[PW6B95-D3(BJ)//ωB97X-D3(BJ)] product complex of the gas-phase protolysis Rh(Me-amd)(CO)2 + CH3OH → Rh(CH3O)(CO)2 + HMe-amd, singlet; HMe-amd: N,N'-dimethylacetamidine, Me-amd: N,N'-dimethylacetamidinate (remark: not checked against measurements): relative enthalpy ΔH at 298 K (isolated reactants taken as zero) = -36.8 kJ/mol
[HSE06 on r²SCAN+rVV10 geometries] Si-doped t-HfO₂ (P42/nmc) at 12.5% of cation sites, with dopants filling successive neighbouring cation planes perpendicular to the polar-phase b axis, variable-cell relaxation to zero stress, Hf₂₈Si₄O₆₄ supercell (remark: the same calculation in r2SCAN+rVV10 missed its lab check; the monoclinic phase is strongly distorted): relative energy with respect to the monoclinic phase = 14.6 meV per formula unit
[r²SCAN ΔSCF on r²SCAN+rVV10 geometries] Ru(0001) (clean surface), surface Ru atom (bonded to H and 9 Ru, and to C of the adsorbate; 0.1 Å above the adsorbate-free surface's top heavy atom; one of 3 alike) beside reacted Ru(EtCp)2 (split into C14H16Ru (on Ru) and 2 × H (on Ru)), adsorbed at an areal density of 0.99/nm² (remark: its lab check passed, but had no case like this; other products may be lower): Ru 3d5/2 BE (vs. E_F, one-point calibration to experiment) = 279.81 eV, ruthenium 3d5/2 core-electron binding energy shift (ΔCEBE) from the same level in the substrate = -0.18 eV, Ru 3d5/2 XPS shift due to initial-state effects, measured from the substrate's own peak = -0.17 eV, Ru 3d5/2 XPS shift due to final-state effects, measured from the substrate's own peak = -0.01 eV
[hybrid DFT (HSE06)] rutile SnO2 (space group P42/mnm), Al on Sn's site, charge -1: Al self-force constant along the softest principal axis = 10.4 eV/Å², middle eigenvalue of the on-site force-constant matrix of Al = 12.4 eV/Å², largest eigenvalue of the on-site force-constant matrix of Al = 17.8 eV/Å²
[optB88-vdW//rev-vdW-DF2] the reaction cyclo[CH(SiCl)CHCHCHCH]* → cyclo[CH(Si)CHCHCHCH]* + Cl* on Si-terminated C54-TiSi2(111) (remark: not checked against measurements): ΔE_rxn (species adsorbed separately) = 0.26 eV
[transition-state theory on HSE06-D3(BJ)//r²SCAN+rVV10] amorphous Ta2O5 with 4.7 OH per nm², MoCl5 adsorbed on a full inhibitor layer of aniline (bound by aniline + OH* → C6H6N* + H2O; 3.9 per nm²), 1.27 nm² cell (remark: not checked against measurements; its electronic state is in doubt; one patch of a glass that a learned potential made; the adsorbed precursor is ionized, so this holds only at about one per cell; the slab has a lower form; with estimated vibrations): Arrhenius activation energy for molecular desorption (400 °C) = 0.87 eV, log10 of the molecular desorption rate constant in s⁻¹ at 250 °C = 8.0, log10 of the molecular desorption rate constant in s⁻¹ at 400 °C = 9.9, log10 of the molecular desorption rate constant in s⁻¹ at 550 °C = 11.1
[DFT (LDA)] charge-compensated Zn-doped tetragonal HfO₂ (P42/nmc) with Zn on 9.38% of cation sites and vacancies on 4.69% of O sites, cell and ions relaxed to zero stress, single Hf₂₉Zn₃O₆₁ SQS cell (remark: the same calculation in r2SCAN+rVV10 missed its lab check; the tetragonal cell is distorted, and is tetragonal only on average): average low-frequency dielectric constant at constant strain = 24.3, minimum principal static dielectric constant (clamped, constant strain) = 22.0, intermediate principal static κ at fixed strain = 24.6, largest eigenvalue of the static dielectric tensor at fixed strain = 26.2
[HSE06 on r²SCAN geometries] InGaZnO₄ (amorphous, low density, 5.53 g/cm³), O atom (bonded to 3 In; 3.17 Å from the defect) at an O vacancy holding one H (charge -1; as H on metal; the missing O was bonded to 2 In and 1 Zn; nearest metals Zn at 1.7 Å, In at 1.7 Å, In at 2.3 Å, Zn at 3.2 Å and In at 3.3 Å) (remark: such values missed their lab check; a learned potential made the glass; metals trap two of the electrons, and in HSE06 such forms are almost never as stable as charge +1): ¹⁷O NMR quadrupolar coupling parameter C_Q = 4.04 MHz
[r²SCAN+rVV10] monoclinic (P21/c) Hf0.5Zr0.5O2 with Y on 3.12% of the cation sites, Gd on 3.12% of the cation sites and compensating vacancies on 1.56% of the O sites, stress-free, one quasi-random Hf15Zr15YGdO63 cell: average Bader charge per Y atom = 2.25 e, average Bader charge per Hf atom = 2.72 e, average Bader charge per Zr atom = 2.68 e, average Bader charge per Gd atom = 2.20 e, average Bader charge per O atom = -1.35 e
[RPBE//rev-vdW-DF2] reaction W(CH3NCH2)(N(CH3)2)* → W(N(CH3)2)* + CH3NCH2* on W(110) (remark: this method puts whole depositions too far uphill): ΔE_rxn (species adsorbed separately) = 0.59 eV
[r²SCAN+rVV10] initially bare wurtzite ZnO(10-10), after adsorbing 6.0 H per nm², 1.34 nm² cell: mean QTAIM (Bader) atomic charge in the starting surface, surface Zn subsequently bonded to 1 added H = 1.24 e, average Bader charge on surface Zn atoms with 1 added H, after surface modification = 1.05 e, mean Zn–O back-bond length before modification, for back bonds that stay intact, surface Zn bonded to 1 of the added H = 1.888 Å, post-modification average Zn–O back-bond distance (unbroken bonds) at surface Zn sites with 1 added H = 2.036 Å
[r²SCAN + T-matrix and Boltzmann transport] zincblende SiC, substitutional Mg impurity at the C site, charge state +4, off-site Mg (interstitial–vacancy-like), free-carrier scattering neglected, defect concentration 1×10²⁰ cm⁻³ (remark: this method missed its lab check on dopants that give free carriers; the defect's scattering is probably a little low): mean phonon-defect scattering rate τ⁻¹ at 2 THz from the force-constant perturbation V_K alone = 0.86 ns⁻¹, mean phonon-defect scattering rate τ⁻¹ at 3 THz from the force-constant perturbation V_K alone = 7.8 ns⁻¹, mean phonon-defect scattering rate τ⁻¹ at 4 THz from the force-constant perturbation V_K alone = 120 ns⁻¹, mean phonon-defect scattering rate τ⁻¹ at 6 THz from the force-constant perturbation V_K alone = 140 ns⁻¹, mean phonon-defect scattering rate τ⁻¹ at 8 THz from the force-constant perturbation V_K alone = 160 ns⁻¹, mean phonon-defect scattering rate τ⁻¹ at 12 THz from the force-constant perturbation V_K alone = 160 ns⁻¹
[r²SCAN+rVV10] O₃(ads) on clean Al(111), intact molecule, surface coverage 0.91 nm^-2 (remark: this method missed its lab check; a lower site may have been missed; at best metastable, as a reacted form is lower in r2SCAN+rVV10): binding energy to the surface (negative if bound) = -4.38 eV
[a collision-limit estimate on ωB97M(2)//PBE0-D3(BJ)] the gas-phase reaction InMe2(hfac) → InMe2 + hfac, hfac: hexafluoroacetylacetonato (remark: not checked against measurements): log10 k_∞ (s⁻¹), upper bound, 200 °C = -27.7, log10 k_∞ (s⁻¹), upper bound, 300 °C = -19.3, log10 k_∞ (s⁻¹), upper bound, 400 °C = -13.4
[DD-PBE0 on HSE06 geometries] diamond cubic Si (space group Fd-3m), interstitial Fe, charge 0, spin 1, about Td symmetry, nucleus: Si with 4 Si at 2.35 to 2.36 Å, 4.52 Å from the atom with the most spin, mean of 12 alike (remark: the isotropic part lacks core polarization): ²⁹Si isotropic hyperfine coupling constant = -2.54 MHz, A_dip(²⁹Si) (A∥ = A_iso + 2A_dip) = -0.46 MHz
[LDA on r²SCAN+rVV10 geometries] free-standing (011) slab of polar orthorhombic (Pca21) HfO₂ with 8 cation layers, top and bottom surfaces each with 3 adsorbed NH₃ per 37 Å² cell, polar direction c (remark: not checked against measurements; some molecules are loosely bound and turn easily; sensitive to the arrangement of H): E_vac(P+ face) − E_vac(P− face) = -0.99 eV